DFT results

Calculations on the band of the bend of OH bonded to Si (mixed with the Si-O stretch of OH bonded to Si; motion of the slab's own bonds; the higher in wavenumber of 2 such; one mode per cell) at the reacting site before the step Ga-O-H* + HfCl4 → Ga-O-HfCl3* + HCl (earlier: GaMe3 binds at O-H and loses Me as CH4, then H2O replaces the grafted group's Me with OH, releasing CH4 (twice)) on (101) surface of α-cristobalite SiO2 with 4.9 Q³ silanols/nm² (1.6 nm² cell) with r2SCAN+rVV10 (remark: not checked against measurements) yield an IR band intensity per simulation cell (electric field along the surface normal) of 310 km/mol.